First-principles data

crystal  space group  system  functional  remark  result  lab value
L10 AuCu  -  Ca_{Cu}, 1-in-16 replacement  vdW-DF3-opt1  doubtful: it includes the strain energy of another functional's geometry  substitution energy -0.8 eV  -
tetragonal ordered Mg₀.₅Zn₀.₅Pd  #139  Nᵢ×, 32-atom supercell  r²SCAN  -  largest shift of a host atom 0.394 Å  -
trigonal CaMg₂PAs  #156  V_{Ca}×, 45-atom supercell, elemental reference states  DFT-LDA  doubtful: it includes the strain energy of another functional's geometry  defect formation energy 5.5 eV  -
orthorhombic Cu₄Sn₃Bi  #25  Cd_{Bi}, 1-in-4 replacement  DFT-LDA  -  density of states within about 0.4 eV of the Fermi level 0.341 states/eV per atom  -
orthorhombic Ag₉Cu  #47  -  r2SCAN+SOC  -  density of states within about 0.4 eV of the Fermi level 0.252 states/eV per atom  -
Y2Cu4AlGe3  C222  Sb substituting for Ge (5-fold site), 1 in 9  r2SCAN+rVV10  -  density of states within about 0.4 eV of the Fermi level 0.292 states/eV per atom  -
tetragonal LiSbSe₂  #141  -  MACE-MPA-0 (machine-learned potential)  -  energy of formation -0.6 eV per atom  -
Hf4Ti4C5  R3m  Mo substituting for Ti (3-fold site), 25% Mo  r²SCAN  -  density of states within about 0.4 eV of the Fermi level 0.333 states/eV per atom  -
monoclinic ordered RuNi₃Si₀.₅Ge₁.₅  #6  -  PET-OMat-S (machine-learned potential)  -  volume 12 Å³ per atom  -
orthorhombic Sc₂Cu₂Sn (110) surface  #65  7.9 Å thick film  r2SCAN+SOC  -  work function 3.3 eV  -
monoclinic ordered W₀.₆Mo₀.₄S₁.₄Se₀.₆  #8  2D form, 2-layer slab  HSE06+D3(BJ)  -  computed band gap 1.4 eV  -
cubic DyAg₂In  #225  -  HSE  -  net moment 1.2 μB per atom  -
rhombohedral Ti₂Co₃Sn₂  #160  Pd_{Co} (site 3 of 3), 1-in-12 replacement  GGA-PBEsol  -  density of states within about 0.4 eV of the Fermi level 0.564 states/eV per atom; spin polarisation near the Fermi level 36.49 %; net spin moment of the cell 4.983 μB; largest spin moment on one atom 0.867 μB  -
monoclinic IrRhP₄  #7  -  GGA-PBEsol  -  energy of formation -0.8 eV per atom  -
Ba2AuInO4  P4/mmm  neutral In-on-Au antisite, 32-atom cell  HSE  doubtful  computed widest gap near the Fermi level 0.763 eV  -
monoclinic FePt  #12  -  r²SCAN  -  density of states within about 0.2 eV of the Fermi level 0.645 states/eV per atom; mean Fermi velocity 4.236 10⁵ m/s; spin polarisation near the Fermi level -58.09 %; largest spin moment on one atom 3.213 μB  FePt (chemically ordered): ordered moment = 2.8 μB (for Fe, neutron diffraction)
hexagonal Y₃Ir₂In₄  #174  Au_{Ir} (next to 3 In and 6 Y), 16.7% Au-doped  r²SCAN  -  mean distance from the doped site to its 9 nearest neighbours 2.997 Å; change in volume per atom 0.975 %  -
CrIr3  Pm-3m  (111) surface, 6.5 Å film  HSE  doubtful  spin polarisation near the Fermi level 33.57 %  -
SrCaPd2O6  Amm2  -  SG4  -  hole mass (harmonic mean over directions) 2.194 m_e; shear modulus (Hill average) 72.56 GPa; Young's modulus (Hill average) 187.5 GPa; highest zone-centre vibration of the computed cell 624.2 cm⁻¹; Poisson's ratio (Hill average) 0.292; longitudinal speed of sound in a polycrystal 6.290 km/s  -
trigonal MgBe₂N₂ (101̄1) surface  #164  11.4 Å thick film  PBEsol+D3  -  ionization potential 4.2 eV  -
tetragonal WPtAu (110) surface  #129  9.8 Å thick film  vdW-DF3-opt2  doubtful: it includes the strain energy of another functional's geometry  surface energy 2.5 J/m²  -
RhCu₄Al₅  -  film with its surfaces parallel to the (110) planes, roughly 9 Å in thickness, a {310} face of the cubic parent, outermost copper substituted with nickel  MGGAC  -  density of states within about 0.2 eV of the Fermi level 0.409 states/eV per atom  -
orthorhombic Y₃AsP₂O₁₂  #21  -  MACE-MPA-0 (machine-learned potential)  doubtful: the cell and its end members may not have kept one structure  energy of mixing from YPO4 and YAsO4 in the P6222 structure 1.798 meV/atom  -
triclinic SrGe₂O₅  #2  -  MACE-MPA-0 (machine-learned potential)  -  elastic Debye temperature 400.3 K  -
orthorhombic ordered GaAs₀.₁₂₅Sb₀.₈₇₅  #38  V_{Sb}× (site 2 of 4), 32-atom supercell  r2SCAN-L  -  computed gap between filled and empty levels 0.000 eV  -
tetragonal La₄Ag₃Sn  #139  -  r²SCAN  -  density of states within about 0.2 eV of the Fermi level 1.020 states/eV per atom  -
monoclinic SbAsAg₂Se₄  #10  -  GGA-PBEsol  -  volume 22 Å³ per atom  -
cubic NaInGe  #216  Geᵢ×, 24-atom supercell  HSE  -  density of states within about 0.4 eV of the Fermi level 0.181 states/eV per atom  -
GaAl6P4As3  R3m  neutral As vacancy (site 2 of 3), 42-atom cell  GGA-PBEsol  doubtful: the moment doesn't fit the electron count, so bands are partly filled on this k-mesh  net spin moment of the cell 0.753 μB; largest spin moment on one atom 0.085 μB  -
Cd5S4Se  I-4  (100) surface, 18.6 Å film  SOGGA  -  ionization potential 5.7 eV  -
orthorhombic Pd₄BiAs₃ (010) surface  #44  18.0 Å thick film  TM  -  work function 5.0 eV  -
tetragonal YCu₄  #139  -  GGA-PBEsol  -  volume 15 Å³ per atom  -